First-principles data

Compound, System, Method, Remark, Relative phase energy E − E(rutile) [meV per formula unit]
zinc- and tungsten-doped TiO2 anatase (1 Zn and 1 W in place of titanium in 16 formula units), "lowest arrangement found, stress-free", HSE06 on r²SCAN+rVV10 geometries, the same calculation in r2SCAN+rVV10 missed its lab check; these methods wrongly put other TiO2 phases below rutile, -57.8
16-formula-unit cell of α-PbO2-phase TiO2 containing 1 Zn and 2 Ta in place of Ti atoms, "lowest arrangement found, stress-free", LDA, the same calculation in r2SCAN+rVV10 missed its lab check; the rutile cell can't hold a distortion that may lower it; these methods wrongly put other TiO2 phases below rutile; the α-PbO2-type cell's phonons weren't tested, -28.5
"TiO2 (anatase, 16 f.u.) with Y on 1 of the Ti sites and Cl on 1 of the O sites", "lowest arrangement found, stress-free", GGA-PBEsol, the same calculation in r2SCAN+rVV10 missed its lab check; the rutile cell can't hold a distortion that may lower it; these methods wrongly put other TiO2 phases below rutile, -19.0
16-formula-unit cell of α-PbO2-phase TiO2 containing 1 Er and 1 Ta in place of Ti atoms, "lowest arrangement found, stress-free", HSE06 on r²SCAN+rVV10 geometries, the same calculation in r2SCAN+rVV10 missed its lab check; the rutile cell can't hold a distortion that may lower it; the frozen 4f shell biases this method; these methods wrongly put other TiO2 phases below rutile; the α-PbO2-type cell's phonons weren't tested, -30.9